First-principles data

Crystal  Symmetry  Case  Method  γ_surf [J/m^2]
TiMoN2 (10-10) surface  P-3m1  film 4.9 angstroms in thickness  PET-OMat-S (machine-learned potential)  1.51